Crystal; Space group; Case; Method; Remark; Result
rutile-type ruthenium(IV) oxide; -; neutral O vacancy (V_O), supercell of 24 atoms, under ruthenium-rich conditions; PET-MAD-S 1.6 (machine-learned potential); -; formation energy 2.11 eV
ordered SnSe0.25S0.75; Pm, no. 6; two-dimensional (2D) nanosheet, 1 monolayer; rev-vdW-DF2; doubtful; CBM depth below vacuum 3.52 eV
(001) rocksalt lutetium bismuthide surface; Fm-3m, no. 225; 15.3-Å-thick slab; LDA; -; electronic DOS in a window of about ±0.2 eV centered on the Fermi energy 0.154 states/eV per atom
MgCdSi2As4; I-4; Te substituting for As, 1 in 20; GGA-PBEsol; doubtful; substitution energy E_sub 0.84 eV
(11-20) Li3LaCSe surface; P3m1, no. 156; 10.1-Å-thick slab; GGA-PBE; -; E_vac − E_VBM 2.91 eV
NbVN2; Pmm2; neutral O interstitial, 32-atom cell; r²SCAN; -; electronic DOS in a window of about ±0.4 eV centered on the Fermi energy 0.188 states/eV per atom
CaZn2AsBi; P3m1; neutral Bi interstitial, 30-atom cell; GGA-PBE; -; electronic DOS in a window of about ±0.4 eV centered on the Fermi energy 0.173 states/eV per atom
ScGaN2; P3m1; (11-20) surface, 8.5 Å film; GGA-PBEsol; -; CBM depth below vacuum 2.39 eV
MnFeCoPd3Ni6; Pm, no. 6; -; PET-OMat-S (machine-learned potential); -; mean atomic volume 12.3 Å³/atom
NbSb2O7F; Cmmm, no. 65; -; LDA; doubtful; electronic DOS in a window of about ±0.4 eV centered on the Fermi energy 0.079 states/eV per atom
platinum(IV) sulfide (PtS2); Pnnm, no. 58; (001) face, 9.2-Å-thick slab; SevenNet-0 (machine-learned potential); -; surface energy σ 0.21 J/m²
K3Ta2NbO9; P-3m1; neutral Ta vacancy, 30-atom cell, from the pure elements; LDA; doubtful: it includes the strain energy of another functional's geometry; formation energy 18.01 eV
ordered PtSe1.5Te0.5; -; neutral Te-on-Se antisite defect (Te_Se) (site 1 of 3) in a sheet, supercell size: 24 atoms; GGA-PBE; -; "computed largest energy gap near the Fermi level 0.389 eV; computed electronic gap between occupied and empty levels 0.389 eV"
(110) B2 NiMn surface; -; 4.1-Å-thick slab; revPBE; -; net magnetic moment μ 2.24 μ_B/atom
ordered Hf0.25Ti0.75O2; P2/m, no. 10; Ta dopant on a Ti site (Ta_Ti) (site 1 of 2), site fraction 1/6; r²SCAN; doubtful; total spin magnetic moment of the cell 0.999 Bohr magnetons
(110) TiNiGe2 surface; Pmn21, no. 31; 9.8-Å-thick slab; LDA; -; workfunction 4.60 eV